Simulation summary

Compound	Space group	Functional	G [GPa]	Young's modulus (Y) [GPa]	Negative ratio of transverse to axial strain	Volumetric mass density [g/cc]	Bulk modulus B [GPa]	Universal anisotropy index (5G_V/GR + KV/KR − 6)
Ga₂Zn₂Y	I4/mmm	r²SCAN	56.9	140	0.23	6.66	87.8	0.06
Au₄PdLa	P6̄m2	r²SCAN	32.8	90.6	0.38	14	127	0.53
SnCo₂LaSb	P4/nmm	r²SCAN	43.5	114	0.31	8.26	103	0.15
double perovskite WCuSr₂O₆	-	r²SCAN	59.5	157	0.32	6.94	139	0.46
Ta₉O₂₅P	I4̄	r²SCAN	88.5	231	0.31	7.32	198	1.6
CuTaS2	P63mc	r²SCAN	66.5	171	0.29	7.91	134	0.14
Al₅CuIrBa	Imm2	r²SCAN	55.7	133	0.20	5.68	70.9	0.26
CuIrRhTa	F4̄3m	r²SCAN	68.9	190	0.38	15.6	266	6.0
Nb3SeS3	P63/m	r²SCAN	49.2	124	0.26	5.24	81.7	0.51
RuV₃	Fm3̄m	r²SCAN	91.9	245	0.33	8.03	241	0.68
Nb₂Ta₈Hf	C2/m	r²SCAN	50.7	139	0.37	14.9	182	0.04
ZnY₂S₄ thiospinel	-	r²SCAN	32.1	83.9	0.31	3.73	71.8	0.12
CrCuNa₂F₇	Pnma	r2SCAN+U	30.0	75.3	0.26	3.58	51.6	0.23
Rh₁₂MnCr₃	P4/mmm	r²SCAN	136	341	0.26	11	232	0.47
SrRuRhSi2	I-4m2	r²SCAN	71.1	168	0.18	6.37	77.3	1.1
BaPd2InGe	P4/nmm	r²SCAN	19.1	53.0	0.38	7.90	76.5	1.6
CuInMo2O8	C2/c	r²SCAN	47.9	128	0.34	6.04	129	0.84
Y₆GeTe₃Se₂	C2/m	r2SCAN+rVV10	42.9	107	0.25	5.96	71.9	1.3
Sc2IrPtIn4	Amm2	r²SCAN	35.6	95.4	0.34	9.46	99.0	2.1
RhNi₈V₂	C2/m	r²SCAN	106	276	0.30	9.15	230	0.90
GaNi₅Sb	P4/mmm	r²SCAN	65.1	173	0.33	8.90	167	1.6
Ni₂Mg₂Y₃	Cmmm	r²SCAN	30.3	77.1	0.27	4.49	56.4	0.87
Ba2FeSbS5	Pnma	r2SCAN+rVV10	19.7	49.4	0.26	4.27	33.5	0.62
LaCoGe	P4/nmm	r²SCAN	34.5	87.2	0.27	7.07	61.8	1.2